DFT results

Formula; Symmetry; System; Method; MLIP-BTE fraction of phonon thermal conductivity arising from intermode tunneling at 300 K [%]; τ_4ph⁻¹/τ_tot⁻¹ for heat-carrying phonons at T = 300 K (machine-learned potential, Boltzmann equation) [%]; Phonon mean free path at 50% cumulative lattice thermal conductivity at 300 K (BTE, machine-learning potential) [nm]; Lattice thermal conductivity κa at 300 K (Boltzmann transport, ML potential) [W/mK]; κ_lat along the b axis at 300 K from the phonon Boltzmann equation with a machine-learned potential [W/mK]; κL along c at 300 K (MLIP-BTE) [W/mK]
Li3CuO3; P42/mnm; temperature: 300; Boltzmann equation in PET-OMat, on a structure that the potential relaxed and DFT didn't; 15.11; 11.1; 38.6; 5.29; 5.29; 4.27